Simulation summary

formula; space group; case; theory; remark; result
orthorhombic Mg4Zn4SeTe7; Pmm2; -; PET-OMat-S (machine-learned potential); -; V/N 31 A^3/atom
tetragonal MoGeO4; I41md; (110)-oriented surface, film thickness 4.5 Å; r²SCAN; doubtful; maximum spin magnetic moment on a single atom 0.000 μB